DFT results

We ran harmonic transition-state theory on rev-vdW-DF2 on SiClI2* ⟶ SiClI* + I* at the Si-terminated (011) facet of PtSi (lattice constants b < a < c) (remark: this method missed its lab check on barriers; a bond is so stretched that an adsorbate may be little more than its pieces; further bonds break past the saddle) and found that its log10 of the forward rate constant in s⁻¹ (200 °C) is 12.1, its log10 of the forward rate constant in s⁻¹ (300 °C) is 12.2 and its log10 of the forward rate constant in s⁻¹ (400 °C) is 12.2.
When an O atom (neighbours Ga at 1.86 Å (which has 4 O), Ga at 1.90 Å (4 O), In at 2.18 Å (5 O); 2.46 Å from the defect) at an O vacancy (charge 0; the missing O was bonded to 3 In; nearest metals In at 1.6 Å, In at 2.0 Å, In at 2.2 Å, Ga at 3.0 Å and Zn at 3.2 Å) in In-Ga-Zn oxide (amorphous, 4:2:3 metal atomic ratio) is calculated with r²SCAN with half a core hole (remark: such values missed their lab check; a learned potential made the glass), the shift of the onset of the O K-edge absorption (relative to the same atom without the defect) is -0.71 eV and the shift of the centroid of the O K-edge absorption (relative to the same atom without the defect) is -0.15 eV.
When the Sn-C pair (Sn_Si–C_i) in Si (charge 0, Cs symmetry, local vibrational mode: the highest of 3) is calculated with r2SCAN, the harmonic wavenumber is 1053 cm-1, the harmonic wavenumber (64-site cell, one k-point) is 1056 cm-1 and the harmonic wavenumber (¹³C in place of ¹²C at the defect's C) is 1019 cm-1.
When an O atom (of a hydroxyl; neighbours Zn at 1.97 Å (which has 4 O), Zn at 2.17 Å (4 O), In at 2.20 Å (5 O); H at 0.970 Å; 0.97 Å from the defect) at interstitial H (charge +1; as a hydroxyl; nearest metals Zn at 2.4 Å, In at 2.6 Å, Zn at 2.6 Å, Zn at 2.8 Å and In at 2.9 Å) in low-density amorphous InGaZnO4 (5.24 g/cm³) is calculated with r2SCAN (remark: not checked against measurements; a learned potential made the glass; without the cell's charged background, about 0.2 eV higher per unit of positive charge; with the core hole its sign may differ), the initial-state O 1s binding-energy shift (relative to its element's mean in the defect-free film) is 1.44 eV and the initial-state O 1s binding-energy shift (relative to the same atom without the defect) is 2.19 eV.
We ran rev-vdW-DF2//r²SCAN+rVV10 on MoF6 on fluorinated m-HfO2(001) (7.6 bridging F/nm²) (adsorbed without dissociation, 0.95/nm²) (remark: not checked against measurements; partly dissociated, with a bond stretched by over 18%; one of several forms of this termination; the surface is metastable, as it has a lower form; at best metastable, as a reacted form is lower in r2SCAN+rVV10) and found that its adsorption energy (negative if bound) is -1.01 eV.
We ran r²SCAN-D4/SMD//B3LYP-D4 on Si–F bond rupture in liquid water by H2O attack on Si(SiH3)3–F (a model cluster for halogen-etched Si) (in neat water with 3 additional explicit waters, associative route) (remark: this method missed its lab check; in ωB97M-V/SMD it lies below a neighboring minimum, so is no barrier from that side) and found that its Gibbs energy of the first transition state relative to the separated reactants (Si-O forms and 2 H transfers, 25 °C) is 62.0 kJ/mol.
We ran r²SCAN ΔSCF on r²SCAN+rVV10 geometries on a surface Si atom (bonded to 3 O, and to C of the adsorbate; 1.3 Å below the adsorbate-free surface's top heavy atom) beside reacted hexafluorobutadiene (inserted into a surface Si-O bond) on dried a-SiO2 with strained, exposed Si atoms and 1.4 free OH groups per nm² (adsorbed at an areal density of 0.69/nm²) (remark: its lab check passed, but had no case like this; one small patch, and a learned potential made the glass; the surface is metastable, as it has a lower form; other products may be lower) and found that its core-level Si 2p3/2 binding energy (from the vacuum level of the adsorbate-free surface, calibrated to one measured line) is 108.64 eV, its core-level Si 2p3/2 binding-energy shift (relative to the substrate's own line) is -0.17 eV, its initial-state part of the Si 2p3/2 shift (relative to the substrate's own line) is 0.07 eV and its final-state (screening) part of the Si 2p3/2 shift (relative to the substrate's own line) is -0.24 eV.
When interstitial C in alpha-Al2O3 (R-3c) (charge +1, spin 1/2, about C1 symmetry, nucleus: Al with 6 O at 1.84 to 2.03 Å, 2.5 Å from the atom with the most spin) is calculated with PBEsol on HSE06 geometries (remark: this charge is never the stable one), the quadrupole coupling eQVzz/h of ²⁷Al is 3.24 MHz and the net spin on the atom (in its Voronoi cell) is 0.008 electrons.